Simulation summary

ordered Sn0.6Si0.4 (Cm), Al substitutional on Si (next to 1 Si and 3 Sn), on 1 of 12 sublattice sites by hybrid DFT (HSE06) => density of states within about 0.4 eV of the Fermi level 0.122 states/eV per atom
Al3As4GaIn2N2 (Cm) by DFT (PBEsol) => density of states within about 0.4 eV of the Fermi level 0.198 states/eV per atom
LaAu4Ag2 (I4/mmm), Pb substituting for Ag, 25% Pb by DFT (r2SCAN) => density of states within about 0.4 eV of the Fermi level 0.392 states/eV per atom
nickel silicide Ni35Si (P-6m2) by DFT (PBEsol) => density of states within about 0.4 eV of the Fermi level 1.573 states/eV per atom, spin polarisation near the Fermi level -63.88 %, largest spin moment on one atom 0.687 μB
Pt8Te (I4/mmm), neutral Pt vacancy (next to 10 Pt and 2 Te), 27-atom cell by hybrid DFT (HSE06) => density of states within about 0.4 eV of the Fermi level 0.664 states/eV per atom
Fe13Ga3 intermetallic (Amm2), Ge substitutional on Ga (next to 12 Fe and 2 Ga), on 1 of 6 sublattice sites by DFT (PBEsol) => density of states within about 0.4 eV of the Fermi level 0.910 states/eV per atom, spin polarisation near the Fermi level -15.66 %, net spin moment of the cell 54.89 μB, largest spin moment on one atom 2.405 μB
MoCrPt14 intermetallic (P4/mmm), neutral missing Pt atom (site 4 of 5), supercell of 32 atoms by DFT (PBEsol) => density of states within about 0.4 eV of the Fermi level 1.060 states/eV per atom, spin polarisation near the Fermi level 14.74 %, net spin moment of the cell 4.212 μB, largest spin moment on one atom 2.454 μB
hafnium titanium gallium carbide HfTiGaC (P-3m1), B substitutional on C (next to 6 Ti), on 1 of 8 sublattice sites by DFT (PBEsol) => density of states within about 0.4 eV of the Fermi level 0.397 states/eV per atom
O2TeU2 (I4/mmm), neutral missing U atom, supercell of 25 atoms by DFT (r2SCAN) (remark: doubtful) => density of states within about 0.4 eV of the Fermi level 0.606 states/eV per atom, spin polarisation near the Fermi level 99.40 %
Ta2Co intermetallic (I4/mcm), Zr substitutional on Ta, on 1 of 16 sublattice sites by r2SCAN+SOC => density of states within about 0.4 eV of the Fermi level 0.878 states/eV per atom
Nb5Au (P-1) by HSE03 => density of states within about 0.4 eV of the Fermi level 0.774 states/eV per atom
Pd8Zn2Sb (C2/m) by r2SCAN+SOC => density of states within about 0.4 eV of the Fermi level 0.424 states/eV per atom
alpha-NbPd3, Zn substitutional on Nb, on 1 of 9 sublattice sites by DFT (PBEsol) => density of states within about 0.4 eV of the Fermi level 0.509 states/eV per atom
GeSi2Sn3 (Cm), neutral Sn-on-Ge antisite, supercell of 36 atoms by r2SCAN+SOC => density of states within about 0.4 eV of the Fermi level 0.053 states/eV per atom
YZr2Pt9 intermetallic (P4/mmm), neutral missing Pt atom (site 3 of 4), supercell of 24 atoms by DFT (PBEsol) => density of states within about 0.4 eV of the Fermi level 0.370 states/eV per atom
TiW6 intermetallic (R-3m) by r2SCAN+SOC => density of states within about 0.4 eV of the Fermi level 0.457 states/eV per atom